crystal  space group  case  functional  remark  result
gas-phase dissociation TaCl2(NMe2)⁺ → TaCl2⁺ + NMe2  -  -  ωB97M-V//ωB97X-D3(BJ)  not checked against measurements  dissociation energy (T = 0 K) 5.26 eV
cubic diamond (carbon)  -  substitutional Ge neighboring a lattice vacancy (Ge_C–Va_C), spin state with total moment 2 μB for defect charge 0 and 1 μB for defect charge -1  HISS  -  mass-weighted atomic displacement between the relaxed 0 and -1 charge states 1.02 amu^½ Å; maximum displacement of any atom between the q = 0 and q = -1 geometries 0.11 Å
cubic rhodium aluminide  Pm3̄m, #221  interstitial Cl atom (Clᵢ)  LAK + defect scattering theory  not checked against measurements  Δρ_0/c in the dilute limit 24.0 μΩ cm per at.%
a-SiN:H ([H] = 20 at.%, cell composition Si₄₄N₆₂H₂₆)  -  reaction Si-N + NH3 → Si-NH2 + H-N of one molecule with one Si-N bond, for one representative 1.75 Å Si–N bond, attacked Si coordinated by 4 N, leaving N by 3 Si, at 116° and 125° to the breaking bond  r2SCAN on r2SCAN+rVV10 geometries  not checked against measurements; the glass is a bond-switching model  energy of the pre-reaction complex relative to the gas-phase molecule and the bare glass 0.03 eV
a free-standing (-111) film of 5 cation layers cut from monoclinic (P21/c) Hf0.5Zr0.5O2  -  Hf and Zr in alternate planes, at +1.5% biaxial strain, bare  LDA on r2SCAN+rVV10 geometries  not checked against measurements  surface formation energy (mean of both faces, relative to the equally strained crystal) 1.39 J m-2; energy with respect to strain-free monoclinic bulk (P21/c) 436.0 meV per cation; energy of the corresponding bulk at the same strain with respect to unstrained monoclinic (P21/c) bulk 41.8 meV per cation; absolute vacuum-level difference between the two surfaces 0.01 eV
the gas-phase protolysis IrF6 + CH3CH(CH3)OH → Ir(CH3CH(CH3)O)F5 + HF  -  -  transition-state theory with Eckart tunneling on PBE0-D3(BJ)//ωB97X-D3(BJ)  the same calculation in ωB97M-V missed its lab check on rates; strong spin-orbit coupling is left out  log10 rate constant (cm3 molecule-1 s-1, 100 °C, high-P limit) -27.7; log10 rate constant (cm3 molecule-1 s-1, 200 °C, high-P limit) -24.6; log10 rate constant (cm3 molecule-1 s-1, 300 °C, high-P limit) -22.6; log10 rate constant (cm3 molecule-1 s-1, 400 °C, high-P limit) -21.1
low-density amorphous InGaZnO₄ (5.53 g/cm³)  -  O atom (bonded to 2 In and 3 Zn; 3.42 Å from the defect) at an O vacancy (charge 0; the missing O was bonded to 1 In, 1 Ga and 1 Zn; nearest metals Ga at 1.5 Å, Zn at 1.7 Å, In at 2.1 Å, Ga at 2.8 Å and Ga at 3.3 Å)  LAK on r2SCAN geometries  such values missed their lab check; a learned potential made the glass  ¹⁷O quadrupole coupling constant (C_Q) -1.49 MHz
CH(ads) → C(ads) + H(ads) on Ru(101̄5)  -  -  rev-vdW-DF2  not checked against measurements  reaction energy at infinite separation of the adsorbed species -0.01 eV
amorphous Si₃N₄ with surface densities of 4.3 NH₂ and 4.3 NH per nm²  -  bis(ethylbenzene)molybdenum adsorbed, 1.16 nm² surface unit cell  transition-state theory on r2SCAN+rVV10  not checked against measurements; a structure isn't fully relaxed; crowded by its periodic images; one patch of a glass that a learned potential made; the slab has a lower form  activation energy for molecular desorption from the Arrhenius equation at 250 °C 0.91 eV; log10 of the frequency factor for molecular desorption in s⁻¹ at 250 °C 17.9; log10 of the rate coefficient for molecular desorption in s⁻¹ at 150 °C 7.0; log10 of the rate coefficient for molecular desorption in s⁻¹ at 250 °C 9.2; log10 of the rate coefficient for molecular desorption in s⁻¹ at 350 °C 10.5; log10 of the rate coefficient for molecular desorption in s⁻¹ at 450 °C 11.5
the gas-phase protolysis NiCp2 + HCOOH → Ni(HCOO)Cp + CpH  -  -  ωB97X-D3(BJ)  -  Δ_rS(298 K, 1 bar) 34.2 J/(mol K); ΔZPE of reaction -2.6 kJ mol⁻¹
amorphous oxide with a metal composition of In:Ga:Zn = 5:1:6  -  O atom (bonded to 2 In, 1 Ga and 1 Zn at 1.89 to 2.44 Å), melt-quench model no. 1, without defects  HSE06 on r2SCAN geometries  such values missed their lab check; a learned potential made the glass  ¹⁷O quadrupole coupling constant (C_Q) -3.02 MHz
Si-terminated CoSi₂(111)/Ti(0001) coincidence interface containing interstitial F  -  0.86 nm² of interface per solute atom, supercell with 7:12 surface cells, rotation angle 10.9°, in-plane strains in Ti of -2.2% and -2.2%  r2SCAN  this method missed its lab check; an idealized interface, with no sites tried inside the Ti; the partner has distorted; the fracture surfaces are metastable; the host has moments that may be an artifact; the interface was relaxed in a higher electronic state; the conductor would break within itself first  Rice-Wang ΔW_sep per solute, solute retained on the cleaved CoSi₂ surface (< 0 embrittling) 0.19 eV; ΔW_sep (solute on the CoSi₂ fracture surface) 0.04 J m-2
hydrogen-terminated Si(001)-2×1 surface  -  reaction GaCH3(g) + H* → GaH(CH3)* (insertion in a surface bond) at a surface Si atom, 2.36 nm² surface cell  r2SCAN+rVV10  not checked against measurements  barrier height ΔE‡ referenced to the adsorbed reactant state 0.74 eV; transition-state energy relative to the separated reactants 0.06 eV; backward energy barrier 1.38 eV
P–Ru pair (neutral atoms, isolated)  -  lowest-energy state found, with respect to the isolated atoms  scalar-relativistic LDA  not checked against measurements  interaction energy at a separation of 1.8 Å -4.581 eV; interaction energy at a separation of 2 Å -5.151 eV
surface reaction H₂O* + F* ⟶ HF* + OH* on the Ir(111) slab  -  -  r2SCAN+rVV10//rev-vdW-DF2  the same calculation in rev-vdW-DF2 missed its lab check; the saddle is only one stage's, and another may be higher; DFT didn't follow the whole path; the top lies below the separated reactants or products  activation barrier with respect to the separately adsorbed reactants 0.39 eV
gas-phase dissociative electron attachment e⁻ + GeCl3(OMe) → GeCl3 + OCH3⁻  -  -  PBE0-D3(BJ)//ωB97X-D3(BJ)  not checked against measurements  thermochemical onset at 0 K 2.02 eV